Computed values

Compound, Case, Theory, Chromium–oxygen distance for the 3 closest oxygen neighbors [Å], Spring constant along the Cr–O axis for each of the 3 nearest O atoms [eV/Å²], d(Cr–O) for the 4th–6th nearest O atoms [Å], Radial spring constant between chromium and the 4th to 6th closest oxygen atoms [eV/Å²]
alpha-alumina, "Cr substitutional on Al, charge q = 0, 2S = 3", HSE06 hybrid DFT, 1.93, 8.7, 1.98, 5.8